First-principles data

At the ωB97X-D3(BJ) level, gaseous MoO2Cl(OEt)⁺ (doublet, cation of: chloro(ethoxo)dioxomolybdenum) (remark: the ion is at best metastable) shows a θ<sub>max</sub>(O–Mo–O) of 107 °.

At the ωB97X-D3(BJ) level, gaseous MoO2Cl(OH)⁺ (doublet, cation of: chloro(hydroxo)dioxomolybdenum) shows a θ<sub>max</sub>(O–Mo–O) of 112 °.

At the ωB97X-D3(BJ) level, gaseous MoO2Cl(OH) (name: chloro(hydroxo)dioxomolybdenum) shows a θ<sub>max</sub>(O–Mo–O) of 110 °.